formula  case  functional  remark  lower limit of log10 of the uptake-rate ratio Mo(110)/SiO2 at 400 °C  upper limit of log10(R_Mo(110)/R_SiO2) for uptake at 400 °C
bare Mo(110) versus amorphous SiO2 with 4.1 OH per nm²  initial uptake of MoCl5 after the inhibitor tris(dimethylamino)(methyl)silane (100 Pa; a full layer wherever it stays), precursor at 10 Pa  transition-state theory on rev-vdW-DF2//r2SCAN+rVV10 (no better than guessing on published processes)  this method missed its lab check on sticking probabilities; first steps on ideal surfaces, not a film's selectivity; one patch of a glass that a learned potential made; the limits are for a further step that takes 1 s or no time; the slab has a lower form; this approach missed its lab check on selectivity; uptake on Mo(110) may be too high; uptake on SiO2 is rough  3.6  4.9